amorphous InGaZnO₄ with a low mass density of 5.24 g cm⁻³, Ga atom (bonded to 5 O at 1.83 to 2.04 Å), quenched structure 3, no defects / r2SCAN (remark: such values missed their lab check; a learned potential made the glass) / quadrupole coupling C_Q of ⁷¹Ga: -25.2 MHz / field-gradient asymmetry η: 0.45
a-InGaZnO (In:Ga:Zn = 1:3:2), Ga atom (bonded to 6 O; to 4 O without the defect; 3.80 Å from the defect) at interstitial H (charge -1; as H on metal; nearest metals In at 1.7 Å, Zn at 1.9 Å, Ga at 2.3 Å, Ga at 2.9 Å and In at 3.3 Å) / HSE06 on r²SCAN geometries (remark: such values missed their lab check; a learned potential made the glass; usually not the lowest form at this charge) / quadrupole coupling C_Q of ⁷¹Ga: 26.7 MHz
amorphous Ga-Zn mixed oxide with a molar Ga-to-Zn ratio of 2:1, Ga atom (neighbours O at 1.83, 1.87 and 1.94 Å; H at 1.56 Å; nearest metal Zn at 2.85 Å; 1.56 Å from the defect) at an O vacancy holding two H (charge 0; as two H on metals; the missing O was bonded to 3 Ga; nearest metals Ga at 1.6 Å, Ga at 2.2 Å, Ga at 3.1 Å, Zn at 3.2 Å and Ga at 3.3 Å) / LAK on r²SCAN geometries (remark: such values missed their lab check; a learned potential made the glass) / quadrupole coupling C_Q of ⁷¹Ga: 26.5 MHz / field-gradient asymmetry η: 0.81
amorphous Ga-Zn mixed oxide with a molar Ga-to-Zn ratio of 1:2, Ga atom (neighbours O at 1.79, 1.84 and 1.86 Å; H at 1.65 Å; nearest metal Zn at 2.98 Å; 1.65 Å from the defect) at an O vacancy holding one H (charge +1; as H on metal; the missing O was bonded to 2 Ga and 1 Zn; nearest metals Ga at 1.8 Å, Zn at 1.9 Å, Zn at 2.5 Å, Ga at 3.2 Å and Zn at 3.6 Å) / r2SCAN (remark: such values missed their lab check; a learned potential made the glass; includes a lasting rearrangement of the glass) / quadrupole coupling C_Q of ⁷¹Ga: -8.6 MHz / field-gradient asymmetry η: 0.86
a-InGaZnO (In:Ga:Zn = 2:1:2), Ga atom (bonded to 4 O; 3.46 Å from the defect) at interstitial H (charge +1; as a hydroxyl; nearest metals Ga at 2.3 Å, Zn at 2.4 Å, Ga at 2.5 Å, Ga at 2.9 Å and In at 3.3 Å) / LAK on r²SCAN geometries (remark: such values missed their lab check; a learned potential made the glass; includes a lasting rearrangement of the glass) / quadrupole coupling C_Q of ⁷¹Ga: -10.2 MHz
a-InGaZnO (In:Ga:Zn = 1:2:1), Ga atom (bonded to 5 O; 2.42 Å from the defect) at interstitial H (charge -1; as a hydroxyl; nearest metals Ga at 2.4 Å, Zn at 2.5 Å, Zn at 2.5 Å, In at 2.6 Å and Ga at 2.8 Å) / r2SCAN (remark: such values missed their lab check; a learned potential made the glass; metals trap two of the electrons, and in HSE06 such forms are almost never as stable as charge +1) / quadrupole coupling C_Q of ⁷¹Ga: -12.3 MHz / field-gradient asymmetry η: 0.76
amorphous In-Ga-Zn oxide (In:Ga:Zn = 2:3:1), Ga atom (neighbours O at 1.78, 1.85 and 1.90 Å; H at 1.59 Å; nearest metal In at 3.08 Å; 1.59 Å from the defect) at an O vacancy holding one H (charge -1; as H on metal; the missing O was bonded to 2 In and 1 Ga; nearest metals Ga at 1.8 Å, In at 2.2 Å, In at 2.2 Å, Ga at 3.4 Å and In at 3.5 Å) / LAK on r²SCAN geometries (remark: such values missed their lab check; a learned potential made the glass; it may ionize in a larger cell; metals trap two of the electrons, and in HSE06 such forms are almost never as stable as charge +1; includes a lasting rearrangement of the glass) / quadrupole coupling C_Q of ⁷¹Ga: -24.1 MHz / field-gradient asymmetry η: 0.59
amorphous In-Ga mixed oxide with a molar In-to-Ga ratio of 1:2, Ga atom (bonded to 4 O; 3.73 Å from the defect) at interstitial H (charge +1; as a hydroxyl; nearest metals Ga at 2.5 Å, Ga at 2.6 Å, In at 2.7 Å, Ga at 2.7 Å and In at 2.9 Å) / LAK on r²SCAN geometries (remark: such values missed their lab check; a learned potential made the glass; includes a lasting rearrangement of the glass) / quadrupole coupling C_Q of ⁷¹Ga: 19.6 MHz
a-InGaZnO (In:Ga:Zn = 1:4:1), Ga atom (bonded to 5 O; 3.49 Å from the defect) at an O vacancy holding one H (charge -1; as H on metal; the missing O was bonded to 1 In and 2 Ga; nearest metals Ga at 1.4 Å, In at 1.9 Å, Ga at 2.1 Å, In at 3.4 Å and Ga at 3.5 Å) / LAK on r²SCAN geometries (remark: such values missed their lab check; a learned potential made the glass; metals trap two of the electrons, and in HSE06 such forms are almost never as stable as charge +1) / quadrupole coupling C_Q of ⁷¹Ga: 10.9 MHz
amorphous In-Ga-Zn oxide (In:Ga:Zn = 1:1:2), Ga atom (bonded to 4 O at 1.82 to 1.91 Å), defect-free, quenched sample 2 / LAK on r²SCAN geometries (remark: such values missed their lab check; a learned potential made the glass; the sign means little, as η is near 1) / quadrupole coupling C_Q of ⁷¹Ga: -12.8 MHz
amorphous In-Ga mixed oxide with a molar In-to-Ga ratio of 1:5, Ga atom (bonded to 4 O; 2.97 Å from the defect) at an O vacancy (charge 0; the missing O was bonded to 1 In and 3 Ga; nearest metals Ga at 1.3 Å, In at 2.2 Å, Ga at 2.4 Å, Ga at 3.0 Å and In at 3.5 Å) / r2SCAN (remark: such values missed their lab check; a learned potential made the glass) / quadrupole coupling C_Q of ⁷¹Ga: 13.4 MHz / field-gradient asymmetry η: 0.75
a-InGaZnO (In:Ga:Zn = 2:1:1), Ga atom (bonded to 4 O; 2.80 Å from the defect) at an O vacancy holding two H (charge +2; as one H on metal and a hydroxyl; the missing O was bonded to 2 In and 2 Zn; nearest metals Zn at 1.9 Å, In at 2.2 Å, In at 2.2 Å, Zn at 2.6 Å and Zn at 3.5 Å) / HSE06 on r²SCAN geometries (remark: such values missed their lab check; a learned potential made the glass) / quadrupole coupling C_Q of ⁷¹Ga: -21.2 MHz
a-InGaZnO (In:Ga:Zn = 1:3:6), Ga atom (bonded to 5 O at 1.88 to 2.06 Å), quenched structure 3, no defects / r2SCAN (remark: such values missed their lab check; a learned potential made the glass) / quadrupole coupling C_Q of ⁷¹Ga: -6.5 MHz / field-gradient asymmetry η: 0.28
a-InGaZnO (In:Ga:Zn = 4:2:3), Ga atom (bonded to 4 O; 2.62 Å from the defect) at an O vacancy (charge 0; the missing O was bonded to 2 In, 1 Ga and 1 Zn; nearest metals In at 1.7 Å, Zn at 1.9 Å, In at 2.5 Å, Ga at 2.6 Å and Zn at 3.5 Å) / HSE06 on r²SCAN geometries (remark: such values missed their lab check; a learned potential made the glass; it may ionize in a larger cell; the sign means little, as η is near 1) / quadrupole coupling C_Q of ⁷¹Ga: 27.9 MHz
a-InGaZnO (In:Ga:Zn = 1:1:4), Ga atom (bonded to 4 O; 3.88 Å from the defect) at interstitial H (charge -1; as H on metal; nearest metals Zn at 1.6 Å, Zn at 1.7 Å, Zn at 2.9 Å, Ga at 3.2 Å and In at 3.5 Å) / HSE06 on r²SCAN geometries (remark: such values missed their lab check; a learned potential made the glass; usually not the lowest form at this charge; includes a lasting rearrangement of the glass) / quadrupole coupling C_Q of ⁷¹Ga: -15.5 MHz
a-InGaZnO (In:Ga:Zn = 5:1:6), Ga atom (bonded to 4 O; 3.89 Å from the defect) at an O vacancy holding one H (charge +1; as H on metal; the missing O was bonded to 2 In and 2 Zn; nearest metals Zn at 2.0 Å, In at 2.2 Å, Zn at 2.2 Å, In at 2.3 Å and Ga at 3.7 Å) / LAK on r²SCAN geometries (remark: such values missed their lab check; a learned potential made the glass) / quadrupole coupling C_Q of ⁷¹Ga: 18.8 MHz
amorphous Ga-Zn oxide (Ga:Zn = 5:1), Ga atom (bonded to 4 O; to 5 O without the defect; 2.27 Å from the defect) at an O vacancy (charge +2; the missing O was bonded to 3 Ga and 1 Zn; nearest metals Ga at 2.1 Å, Ga at 2.3 Å, Ga at 2.8 Å, Zn at 2.9 Å and Ga at 3.1 Å) / r2SCAN (remark: such values missed their lab check; a learned potential made the glass; includes a lasting rearrangement of the glass) / quadrupole coupling C_Q of ⁷¹Ga: 14.7 MHz / field-gradient asymmetry η: 0.75
amorphous In-Ga mixed oxide with a molar In-to-Ga ratio of 2:1, Ga atom (bonded to 4 O; 2.64 Å from the defect) at an O vacancy holding two H (charge 0; as two H on metals; the missing O was bonded to 3 In and 1 Ga; nearest metals Ga at 1.9 Å, In at 2.2 Å, In at 2.3 Å, In at 2.5 Å and In at 3.4 Å) / HSE06 on r²SCAN geometries (remark: such values missed their lab check; a learned potential made the glass; the sign means little, as η is near 1) / quadrupole coupling C_Q of ⁷¹Ga: -18.3 MHz
amorphous Ga-Zn oxide (Ga:Zn = 1:1), Ga atom (bonded to 4 O; 3.26 Å from the defect) at interstitial H (charge -1; as a hydroxyl; nearest metals Ga at 2.4 Å, Zn at 2.4 Å, Ga at 2.7 Å, Ga at 2.8 Å and Ga at 2.8 Å) / LAK on r²SCAN geometries (remark: such values missed their lab check; a learned potential made the glass; metals trap two of the electrons, and in HSE06 such forms are almost never as stable as charge +1; includes a lasting rearrangement of the glass) / quadrupole coupling C_Q of ⁷¹Ga: 12.2 MHz
amorphous In-Ga-Zn oxide (In:Ga:Zn = 3:1:2), Ga atom (bonded to 4 O; 2.82 Å from the defect) at interstitial H (charge -1; as a hydroxyl; nearest metals Zn at 2.3 Å, Ga at 2.4 Å, Zn at 2.7 Å, In at 2.8 Å and Ga at 2.8 Å) / r2SCAN (remark: such values missed their lab check; a learned potential made the glass; it may ionize in a larger cell; metals trap two of the electrons, and in HSE06 such forms are almost never as stable as charge +1; includes a lasting rearrangement of the glass; the sign means little, as η is near 1) / quadrupole coupling C_Q of ⁷¹Ga: -10.8 MHz / field-gradient asymmetry η: 0.92
non-crystalline Ga₂O₃, Ga atom (bonded to 5 O at 1.81 to 2.28 Å), quenched structure 3, no defects / HSE06 on r²SCAN geometries (remark: such values missed their lab check; a learned potential made the glass) / quadrupole coupling C_Q of ⁷¹Ga: -28.6 MHz
amorphous In-Ga mixed oxide with a molar In-to-Ga ratio of 3:1, Ga atom (bonded to 4 O; 3.16 Å from the defect) at an O vacancy holding two H (charge 0; as two H on metals; the missing O was bonded to 2 In and 2 Ga; nearest metals Ga at 2.1 Å, In at 2.1 Å, Ga at 2.2 Å, In at 2.5 Å and Ga at 3.3 Å) / r2SCAN (remark: such values missed their lab check; a learned potential made the glass; the sign means little, as η is near 1) / quadrupole coupling C_Q of ⁷¹Ga: -12.4 MHz / field-gradient asymmetry η: 0.93